BaMnP2S8 (P-3), As substituting for P, 1 in 6 by DFT (r2SCAN) => a-axis length 5.902 Å, unit-cell parameter c 8.676 Å, mean dopant-site bond length (CN = 4) 2.192 Å, change in cell volume per atom 0.799 %
Ti₂AlN (R3m, No. 160), neutral native Al interstitial, supercell of 28 atoms by DFT (r2SCAN) (remark: doubtful: the cell, or its vacuum, may be too small for this result) => density of states within about 0.4 eV of the Fermi energy 0.367 states/eV per atom
D019 MoIr₃, Rh-on-Mo substitution, 1 out of 6 by PBEsol+SOC (remark: doubtful: it includes the strain energy of another functional's geometry) => energy of substitution 1.65 eV
ScTi₂Fe₃ (P4/mmm, No. 123) by hybrid DFT (HSE06) (remark: doubtful: it includes the strain energy of another functional's geometry) => E_form 0.13 eV/atom
Pt3Pd4Au (C2/m), neutral Au-on-Pt antisite (next to 8 Pd and 4 Pt), 32-atom cell by DFT-PBEsol => density of states within about 0.4 eV of the Fermi energy 1.458 states/eV per atom
Cs₄BeAs₂ (R3̄m, No. 166) by PET-OMAD-S (machine-learned potential) => average volume per atom 41.1 Å^3/atom
InAlS2Se (Cmc21), sheet, 1 layer by rev-vdW-DF2 => theoretical minimum direct energy gap 1.996 eV
InGaSb₂ (Pmn2₁, No. 31) by r2SCAN50 => theoretical largest energy gap near the Fermi level 2.784 eV, theoretical E_LUMO − E_HOMO 2.784 eV; vs observed: Ga0.5In0.5Sb (alloy, F-43m): band gap = 0.43 eV
Mo2SSe2Te (C2/m) by HSE06+D3 => a-axis length 27.25 Å, unit cell dimension b 3.283 Å, unit-cell parameter c 5.668 Å, density 6.786 g/cm³, ⟨dNN⟩ 2.477 Å, ∠(a, c) of the conventional cell 100.4 deg
Ba₂AuSb (P4/mmm, No. 123), La-on-Ba substitution, 1 out of 16 by vdW-DF3-opt1 (remark: doubtful: it includes the strain energy of another functional's geometry) => energy of substitution -0.02 eV
CaPdPtGe₂ (100) (I4̄m2, No. 119), 8.6 Å thick film by DFT-PBEsol => theoretical electronic band gap 0.00 eV
WMo (R3), neutral W vacancy (14-fold site), 32-atom cell by hybrid DFT (HSE06) => density of states within about 0.4 eV of the Fermi energy 0.432 states/eV per atom
IrCo₂Al (110) (P4/mmm, No. 123), 3.7 Å thick film by DFT-PBEsol => electron work function 4.86 eV
Sn₈Ge₂S₉Se (P1, No. 1), neutral antisite Ge on the S sublattice (site 7 of 9), supercell of 40 atoms by DFT-PBEsol => average nearest-neighbor outward relaxation at the defect site -0.073 Å, maximum host-atom displacement 0.189 Å
Co5Si (P4/mmm), (110) surface, 7.3 Å film by DFT (r2SCAN) => electron work function 4.58 eV
YAg₂GaAl (100) (P4/nmm, No. 129), 4.1 Å thick film by optB88-vdW => electron work function 3.99 eV